Formula	Case	Method	Remark	Optical effective mass of the holes [m_e]	Unscreened plasma energy [eV]
antimony-doped CdTe (F-43m) with a dopant concentration of 9.0×10²⁰ atoms/cm³ (6.25% of the tellurium replaced)	periodically repeated neutral impurity, at the pure host's r2SCAN+rVV10 lattice constants, SOC not included	LAK on r²SCAN geometries	the same calculation in HSE06 missed its lab check; the mass is rough, as the band is strongly mixed	0.627	1.41
2H-MoS<sub>2</sub> (P63/mmc) with a substitutional P_S density of 5.8×10²⁰ cm⁻³ (1.56% of the S sublattice)	layered bulk crystal, periodic neutral dopants, pristine r2SCAN+rVV10 cell, no SOC	TASK on r²SCAN+rVV10 geometries	the same calculation in HSE06 missed its lab check	0.865	0.959
diamond-cubic Ge (Fd-3m) with 3.12% of its atoms replaced by Zn (1.4×10²¹ cm⁻³)	neutral dopants in a periodic supercell, undoped r2SCAN lattice parameters, without SOC, CBM taken at L	HSE06 on r²SCAN geometries	this method missed its lab check; the mass is rough, as the band is strongly mixed	0.354	3.26